Crystal & Symmetry & System & Method & Result \\
\hline
CoVO4 & Imma & no spin & r2SCAN+U & computed minimum vertical gap between the valence and conduction bands 0.58 eV \\
RbNiBr3 & Pm-3m & - & r2SCAN+rVV10 & magnetization M 0.00 Bohr magnetons per atom \\
rhodonite (CaMn$_{4}$Si$_{5}$O$_{15}$) & - & - & r2SCAN+U & G-modulus 49.9 GPa; E-modulus 130 GPa \\
trigonal Na$_{2}$Al$_{2}$As$_{2}$O$_{7}$ & P$\bar{3}$m1, #164 & - & r2SCAN+rVV10 & magnetization M 0.00 Bohr magnetons per atom \\
MnCoPdAl & F-43m & - & DFT (r2SCAN) & magnetization M 1.26 Bohr magnetons per atom \\
cubic Ir$_{3}$AgZn$_{4}$ & Im$\bar{3}$m, #229 & - & DFT (r2SCAN) & magnetization M 0.00 Bohr magnetons per atom \\
orthorhombic Cu$_{2}$Co(CN)$_{3}$ & Cmc2$_{1}$, #36 & - & DFT (r2SCAN) & volumetric mass density 3.78 g/cc; ΔE vs. competing phases 425 meV atom⁻¹; cohesive energy 5.10 eV/atom \\
orthorhombic Be$_{4}$Si$_{2}$O$_{7}$(OH)$_{2}$ & Imm2, #44 & - & DFT (r2SCAN) & clamped-ion permittivity ε$_{∞}$ computed with the r2SCAN functional 2.40 \\
cubic Tl$_{3}$TaSe$_{4}$ & I$\bar{4}$3m, #217 & - & DFT (r2SCAN) & magnetization M 0.00 Bohr magnetons per atom \\
orthorhombic Cu$_{4}$AsTe$_{3}$ & Fmm2, #42 & - & DFT (r2SCAN) & volumetric mass density 6.60 g/cc; ΔE vs. competing phases 74 meV atom⁻¹; cohesive energy 3.16 eV/atom; density of states at the Fermi level 0.41 per eV per atom \\
CsKAs2O6 & C2 & - & PET-MAD, harmonic (on a structure that the potential relaxed and DFT didn't) & lowest Γ-point optical phonon frequency from a machine-learned potential (negative if imaginary) -17 1/cm; highest Γ-point phonon frequency without LO-TO splitting (machine-learning potential) 940 1/cm; lowest vibrational wavenumber among modes that double the unit cell (machine-learned force field, negative when imaginary) -44 1/cm; imaginary soft-mode frequency from an ML potential (most negative value, 0 if none) -44 1/cm; upper limit of the phonon spectrum predicted by an ML potential 969 1/cm \\
trigonal BaPb$_{2}$Cl$_{6}$ & P$\bar{3}$m1, #164 & - & r2SCAN+rVV10 & magnetization M 0.00 Bohr magnetons per atom \\